{"compound": "NdBi(111) surface", "space_group": "Fm-3m", "system": "terminated by a half-occupied layer of Nd, with Bi beneath", "method": "r²SCAN+rVV10", "surface energy σ [J/m²]": 1.4}
{"compound": "LaRu2Al2B", "space_group": "P4/mmm", "system": "(101) surface, ending in half a plane of RuB over Al", "method": "r2SCAN meta-GGA", "surface energy σ [J/m²]": 2.0}
{"compound": "MoAl5(10-10) surface", "space_group": "P6_322", "system": "terminated by a half-occupied layer of Al, with MoAl3 beneath", "method": "r2SCAN meta-GGA", "surface energy σ [J/m²]": 1.7}
{"compound": "BaYPd2As2(01-12) surface", "space_group": "P-3m1", "system": "Pd-terminated, with As beneath", "method": "r2SCAN meta-GGA", "surface energy σ [J/m²]": 0.9}
{"compound": "Pb2Ti4O9F2", "space_group": "C2/m", "system": "(010) surface, ending in Pb2Ti4O9F2 over Pb2Ti4O9F2", "method": "r2SCAN meta-GGA", "surface energy σ [J/m²]": 0.8}
{"compound": "Na2Pd3O4(011) surface", "space_group": "Immm", "system": "terminated by a half-occupied layer of Pd, with O beneath", "method": "r2SCAN meta-GGA", "surface energy σ [J/m²]": 1.3}
{"compound": "Zn4(P2S6)3(001) surface", "space_group": "C2/m", "system": "terminated by 3 S, with 2 S beneath", "method": "r²SCAN+rVV10", "surface energy σ [J/m²]": 0.1}
{"compound": "Ca2FeO3Cl", "space_group": "P4/nmm", "system": "(102) surface, ending in O over Fe, Ca, O and O", "method": "r²SCAN+U", "surface energy σ [J/m²]": 0.8}
{"compound": "UPb(101) surface", "space_group": "I4_1/amd", "system": "U-terminated, with Pb beneath", "method": "r2SCAN meta-GGA", "surface energy σ [J/m²]": 1.2}
{"compound": "SrCuO2(O2)", "space_group": "P-1", "system": "(100) facet, O-terminated, with O, O and Sr beneath", "method": "r2SCAN meta-GGA", "surface energy σ [J/m²]": 0.5}
{"compound": "Sr3ZnRhO6(11-20) surface", "space_group": "R-3c", "system": "terminated by 2 Sr, with 2 O beneath", "method": "r2SCAN meta-GGA", "surface energy σ [J/m²]": 1.0}
{"compound": "Te(11-20) surface", "space_group": "R-3", "system": "Te-terminated, with Te and Te beneath", "method": "r²SCAN+rVV10", "surface energy σ [J/m²]": 0.3}
{"compound": "Si2NCl5", "space_group": "P21/c", "system": "(010) surface, ending in Cl over Cl and Cl", "method": "r²SCAN+rVV10", "surface energy σ [J/m²]": 0.1}
{"compound": "KBiP2S6(100) surface", "space_group": "P2_1", "system": "S-terminated, with S beneath", "method": "r2SCAN meta-GGA", "surface energy σ [J/m²]": 0.2}
{"compound": "SiP2O7", "space_group": "P63/m", "system": "(10-10) surface, ending in 2 O (out of P2O3) over P2O (out of P2O3) and 2 O", "method": "r2SCAN meta-GGA", "surface energy σ [J/m²]": 1.0}
{"compound": "LaY2Cu2Al7(0001) surface", "space_group": "R-3m", "system": "terminated by a half-occupied layer of Al, with Y beneath", "method": "r2SCAN meta-GGA", "surface energy σ [J/m²]": 1.5}
{"compound": "YbRu3B2(11-20) surface", "space_group": "P6/mmm", "system": "terminated by a half-occupied layer of Ru, with YbRuB2 beneath", "method": "r2SCAN meta-GGA", "surface energy σ [J/m²]": 2.2}
{"compound": "CoNb3S6(0001) surface", "space_group": "P6_322", "system": "terminated by a half-occupied layer of Co, with 3 S beneath", "method": "r2SCAN meta-GGA", "surface energy σ [J/m²]": 0.6}
{"compound": "Y3As2P(10-10) surface", "space_group": "P-3m1", "system": "terminated by Y (out of YAs), with As (out of YAs) and YP beneath", "method": "r2SCAN meta-GGA", "surface energy σ [J/m²]": 1.6}
{"compound": "CdSO4(110) surface", "space_group": "Cmcm", "system": "O-terminated, with S and 2 O beneath", "method": "r2SCAN meta-GGA", "surface energy σ [J/m²]": 0.7}
{"compound": "AlV2O4(001) surface", "space_group": "I4_1/amd", "system": "terminated by a half-occupied layer of Al, with V2O4 beneath", "method": "r2SCAN meta-GGA", "surface energy σ [J/m²]": 1.9}
{"compound": "Y6Se5", "space_group": "C2/m", "system": "(131) surface, ending in Y6Se5 over Y6Se5", "method": "r²SCAN+rVV10", "surface energy σ [J/m²]": 0.7}
{"compound": "ScAsO4", "space_group": "Cmcm", "system": "(001) surface, ending in half a plane of Sc over O", "method": "r2SCAN meta-GGA", "surface energy σ [J/m²]": 1.0}
{"compound": "KAgF4", "space_group": "I4/mcm", "system": "(001) surface, ending in half a plane of Ag over 2 F", "method": "r2SCAN meta-GGA", "surface energy σ [J/m²]": 0.4}